Calculated properties

crystal; space group; case; method; remark; result
silanol-terminated SiO2 (α-cristobalite, (101) face) with 4.9 single ≡Si–OH sites per nm²; -; "O atom (in C3H9O4Si; bonded to 2 O) of the adsorbed product of the step O-SiHMe(OEt)* + O3 → O-SiH(OEt)(OOOMe)* (earlier: SiHMe(OEt)2 binds at O-H and loses OEt as EtOH), coverage 0.61 × 10¹⁴ cm⁻²"; PBEsol ΔSCF on r²SCAN+rVV10 geometries; "not checked against measurements; the product may have lower forms; less sure, as electrons probably drifted into a level that the hole pulls down"; core-level O 1s binding-energy shift relative to O bonded to 2 O in gaseous O3 -6.76 eV
fluorinated m-HfO2(-111) at a coverage of 18.3 F atoms nm⁻²; -; C atom (bonded to 3 H and C, and to Hf of the surface) of intact adsorbed AlMe2(OiPr), coverage 0.76 × 10¹⁴ cm⁻²; r²SCAN+rVV10; "the surface is metastable, as it has a lower form; a bond of the surface opens"; "shortest C–H bond length 1.09 angstrom; largest bonded C–H distance 1.10 angstrom; C-C bond distance 1.52 angstrom; adsorbate–substrate bond distance d(C–Hf) 2.85 angstrom; height along the surface normal, measured from the adsorbate-free slab's topmost heavy atom 2.3 angstrom"
amorphous In-Ga-Zn-O (In:Ga:Zn = 4:2:3); -; "In atom (bonded to 5 O; to 6 O without the defect; 2.58 Å from the defect) at an O vacancy (charge +2; the missing O was bonded to 4 In; nearest metals In at 2.3 Å, In at 2.5 Å, In at 2.6 Å, Zn at 3.2 Å and In at 3.4 Å)"; LAK on r²SCAN geometries; "such values missed their lab check, which had only other elements; a learned potential made the glass"; C_Q (e²qQ/h) of ¹¹⁵In 266 MHz
amorphous In-Ga-Zn-O (In:Ga:Zn = 2:3:1); -; O atom (neighbours Ga at 1.96 Å (which has 5 O), In at 2.10 Å (6 O), In at 2.28 Å (6 O), In at 2.37 Å (6 O)), quenched sample no. 3, free of defects, convolved with a 1 eV broadening function, energies calibrated on the observed peak of ZnO; r²SCAN with a full core hole; "not checked against measurements; a learned potential made the glass"; "O K-edge σ_abs at peak 1 of 3 1.01 Mb; σ_abs at O K-edge peak 2 of 3 0.84 Mb; O K-edge XAS peak height (absolute cross section, 3rd of 3 peaks) 0.92 Mb"
As on Si's site with added H near the interface of SiO2 on Si0.75Ge0.25(001) strained to Si; -; z = 3.5 Å into Si0.75Ge0.25, with z = 0 at interface 1; DFT (r2SCAN); "one site in one model; the passivant doesn't stay bonded at the defect; its depth differs with its charge; not checked against measurements"; "H binding energy, EF at the valence band top of Si0.75Ge0.25, reference interstitial H 8.3 Å into Si0.75Ge0.25, positive when bound 0.09 eV; H trapping energy relative to the H interstitial 8.3 Å into Si0.75Ge0.25 (positive = bound), EF at the gap center of Si0.75Ge0.25 0.59 eV; hydrogen binding energy (> 0 if bound) relative to the interstitial 8.3 Å within Si0.75Ge0.25, EF at the CBM of Si0.75Ge0.25 0.59 eV"
Ti_W defect in freestanding single-layer 2H-WS2 at −2% biaxial strain; -; -; hybrid DFT (HSE06); not checked against measurements; formation energy of the neutral defect relative to bulk hcp Ti and bulk bcc W 0.00 eV
hydroxylated α-Al2O3(0001), with 15.3 bridging OH per nm²; -; "O atom (in C4FeO4; bonded to C; 3.8 Å above the adsorbate-free surface's top heavy atom; one of 2 alike) of the adsorbed product of the step Fe(CO)5 → Fe(CO)4* + CO, coverage 0.73 per nm²"; r²SCAN ΔSCF on r²SCAN+rVV10 geometries; "not checked against measurements; the product may have lower forms; less sure, as electrons probably drifted into a level that the hole pulls down"; "EB(O 1s) minus mean EB of the 5 O bonded to C in gaseous Fe(CO)5 -2.65 eV; oxygen 1s shift, final-state (screening) part, relative to O bonded to C in gaseous Fe(CO)5, averaged over 5 such atoms -0.90 eV"
4H-SiC (P63mc) with Mg on 2.78% of the Si sites (1.3×10²¹ cm⁻³); -; periodic array of neutral dopants, site beside 4 C (quasi-cubic), at the undoped r2SCAN lattice, site symmetry 3m, no spin-orbit coupling; DFT (r2SCAN); "not checked against measurements; another form is close in energy, and other methods may prefer it; the valence band edge is ill-defined"; "calculated centroid of the lowest minority-spin in-gap impurity band above the VBM 0.38 eV; calculated lowest minority-spin in-gap impurity band, lower edge relative to the valence band maximum 0.23 eV; calculated maximum energy of the lowest minority-spin defect band in the gap above the valence band edge 0.74 eV; filling fraction of the lowest-lying minority-spin impurity band within the gap 5.0 %; share on Mg of the lowest minority-spin impurity band in the gap 6 %; site-projected weight on the neighbors of Mg (lowest in-gap impurity band, minority spin) 45 %"
4H-carborundum; P63mc; nearest-neighbor Mg(Si)–B(Si) pair, 4H polytype, charge -1, C1 symmetry, local vibrational mode: the highest of 3, mostly of atoms other than the defect's B, in a phonon gap; RPBE at r²SCAN's lattice; "its lab check passed, but had no case like this; the ground state's spin is unsure"; ν_harm 714 cm⁻¹
cubic gallium monophosphide; -; nearest-neighbor Si(Ga)–Cd(Ga) pair, most stable configuration of each charge state; DD-r²SCAN; not checked against measurements; "V_rel (q = 0) 5.0 Å3; minimum dE_f/dε over defect orientations for biaxial tensile strain in the (001) plane, charge state 0 -40 meV/%; max. slope of formation energy vs. (001) biaxial tensile strain across orientational variants of the defect, charge 0 -29 meV/%; strain derivative of the defect formation energy for uniaxial stress along [110] (tensile strain positive), charge state 0, minimum over defect orientations -21 meV/%; dE_f/dε for uniaxial stress ∥ [110] (ε > 0 in tension, q = 0, max. over orientations) -13 meV/%"
argutite (germanium oxide); -; Ru(Ge), charge 0, spin 1, about D2h symmetry, nucleus: O with 3 Ge at 1.87 to 1.92 Å, 3.46 Å from the atom with the most spin, mean of 4 alike; DD-PBE0 on HSE06 geometries; -; "isotropic hyperfine parameter a for ¹⁷O -1.34 MHz; ¹⁷O dipolar hyperfine coupling T (A∥ = a_iso + 2T) -0.33 MHz; e²qQ/h for ¹⁷O 7.99 MHz; ∫(ρ↑ − ρ↓) dV over the atom's Voronoi cell 0.002 electrons"
crystalline CuBr; F-43m; etch reaction CuBr(s) + 2 CO(g) → CuBr(CO)2(g); ωB97M-V//r²SCAN+rVV10; only r2SCAN+rVV10 has a lab check's verdict; net reaction energy per atom removed 0.57 eV